First-principles data

[HSE06 on r2SCAN+rVV10 geometries] free-standing (110)-oriented anatase TiO₂ film (I41/amd, 13 cation layers thick), unpassivated (remark: not checked against measurements; these methods wrongly put other TiO2 phases below rutile): energy with the rutile-structured bulk (P42/mnm) taken as zero = 211.4 meV per cation, total energy of the uncleaved crystal relative to that of bulk rutile (space group P42/mnm) = -91.7 meV per cation
[harmonic transition-state theory on RPBE//rev-vdW-DF2] reaction Ru(acac)2(CO)2* → Ru(acac)2(CO)* + CO* on Ru(0001) precovered with 1.3 acac per nm², 1.59 nm² cell, acac: acetylacetonate (remark: any barrier to entering the layer is left out; may be too fast, as any rise to the separated fragments isn't counted): log₁₀ of the reaction probability per gas-surface collision at 300 °C, without blocking by the layer = -20.0
[r2SCAN meta-GGA] Si at the Ir(111)/β-Si₃N₄(0001) coincidence interface, area per solute 1.60 nm², supercell with 25:3 surface cells, rotation angle 30°, in-plane strains in Si₃N₄ of 3.2% and 3.2% (remark: this method missed its lab check; an idealized interface, with no sites tried inside the Si3N4; includes a transfer of charge that parted faces wouldn't have): free-surface minus interface segregation energy per solute atom (Rice-Wang, negative = embrittling), with the solute on the Si₃N₄ fracture surface = 1.67 eV, W_sep(segregated) − W_sep(clean) per unit area, solute on the Si₃N₄ fracture surface = 0.17 J/m²
[LAK on r2SCAN geometries] low-density non-crystalline InGaZnO₄ (mass density 5.24 g/cm³), O atom (bonded to 2 In and 1 Zn; 1.60 Å from the defect) at interstitial H (charge +1; as a hydroxyl; nearest metals Zn at 2.4 Å, In at 2.5 Å, In at 2.7 Å, In at 2.7 Å and Zn at 3.6 Å) (remark: such values missed their lab check; a learned potential made the glass): ¹⁷O quadrupolar coupling constant C_Q = 3.72 MHz
[harmonic transition-state theory on rev-vdW-DF2] decomposition of surface-bound SiFI to SiF* and I* on Ru/Si-terminated CsCl-type RuSi (110) (remark: this method missed its lab check on barriers): log10(kf/s⁻¹) at 200 °C = 11.6, log10(kf/s⁻¹) at 300 °C = 11.7, log10(kf/s⁻¹) at 400 °C = 11.8, log10(k_rev/s⁻¹) at 300 °C, per site at unit coverages = 8.1
[r2SCAN+rVV10] α-cristobalite SiO2(101) with 4.9 single silanols per nm², surface O atom (bonded to Si, and to Ga of the adsorbate; accepting an H bond from O; 0.3 Å below the adsorbate-free surface's top heavy atom) beside the adsorbed product of the step O-GaMe2* + O3 → O-GaMe(CH2-OOOH)* (earlier: GaMe3 binds at O-H and loses Me as CH4), coverage 0.61 per nm² (remark: the product may have lower forms): d(O–Si) = 1.60 Å, O–Ga bond length to the adsorbate = 1.87 Å, r(H···A) as hydrogen-bond acceptor from O–H = 1.63 Å
[PBEsol on r2SCAN+rVV10 geometries] Si substituting for Hf paired with an O vacancy at the 180° domain wall on (010) in polar orthorhombic (Pca2₁) HfO₂, Pbca-like wall with tetragonal mode reversed and polar layers in registry, q = 0, defect pair at (0, 0, 0) and (0.25, -0.25, -0.25) in the nonpolar parent cell, 3-fold coordinated O site, one pair per 53 Å² of wall, wall motion with O passing through the cation plane (remark: not checked against measurements): Eb of the pristine domain wall (same wall area) = 0.806 eV
[binary-encounter-Bethe (BEB) theory on Hartree-Fock orbitals with an ωB97M-V threshold] gaseous GeMe3(CH2Ph), name: (benzyl)trimethylgermane (remark: not checked against measurements): peak electron-impact total ionization cross section (TICS) = 27.2 Å², energy of the electron-impact ionisation cross-section maximum = 72 eV
[LC-ωPBE-D3(BJ)/SMD//B3LYP-D4 with no outer waters and a literature proton hydration energy] aqueous half-reaction [Mn(OH)3(H2O)3] + e⁻ ⇌ [Mn(OH)3(H2O)]⁻ + 2 H2O (remark: the same calculation in ωB97M-V/SMD missed its lab check; the method's mean absolute error on like measurements is 0.44 V): standard reduction potential vs. SHE = -0.08 V
[CCSD(T)//ωB97X-D3(BJ)] gas-phase ion-pair formation e⁻ + Si(OtBu) → Si⁻ + OtBu⁺ (rearranged) + e⁻ (remark: not checked against measurements): thermochemical threshold Eth(0 K) = 9.14 eV
[HSE06 hybrid DFT] germanium (Ge), silicon interstitial (Siᵢ), q = +2 (remark: from a small supercell, whose images affect the defect strongly): direction-independent on-site spring constant k of silicon = 4.3 eV/Å²
[LC-ωPBE-D3(BJ)/SMD//B3LYP-D4 with no outer waters] binding of Cl⁻ to [HfCl₅(H₂O)]⁻ in water to give [HfCl₆]²⁻ and H₂O (remark: the same calculation in ωB97M-V/SMD missed its lab check; the method's mean absolute error on like measurements is 8.8 log units): binding constant expressed as log10 K at 25 °C = 5.2
[r2SCAN-D4/SMD//B3LYP-D4] the aqueous cleavage of the Ge-Ge bond of Ge(OH)3-GeH3 (a cluster model of germanium) by OH⁻, 3 further explicit waters, etchant at 1 mol/L, associative path (remark: this method missed its lab check; ωB97M-V's barriers for Ge and SiGe are far above those from measured etch rates): Gibbs energy of activation at 25 °C taken as the largest increase from the reactants or any preceding minimum = 61.3 kJ mol⁻¹, log10 of the Eyring rate constant per bond (s⁻¹) at 25 °C and 1 M etchant = 2.1
[ωB97X-D3(BJ)] gaseous GaHI⁺, singlet, cation of: hydridoiodogallium: Ga partial atomic charge (Hirshfeld) = 0.77 e, H partial atomic charge (Hirshfeld) = 0.02 e, I partial atomic charge (Hirshfeld) = 0.21 e
[RPBE ΔSCF on r2SCAN+rVV10 geometries] gaseous bis(cyclopentadienyl)dimethylhafnium (HfCp2Me2), Hf atom (bonded to 12 C), single molecule in vacuum (remark: its lab check passed, but lacked some of these elements; less sure for a transition metal in a compound): Hf 4f7/2 CLS relative to Hf coordinated to 4 Cl in an isolated HfCl₄ molecule = -3.13 eV
[HSE06 hybrid DFT] 4H-silicon carbide, phosphorus dopant on a carbon site paired with a hydrogen interstitial (P_C–Hᵢ), most favourable atomic arrangement for each defect charge (remark: not checked against measurements): lowest eigenvalue of the elastic dipole tensor in charge state 0 (positive for lattice expansion) = 19.6 eV, second-largest principal component of the elastic dipole tensor for charge state 0 (positive if the defect expands the lattice) = 19.9 eV, highest principal component of the elastic dipole tensor, P_max (charge state 0, positive for expansion of the host) = 22.0 eV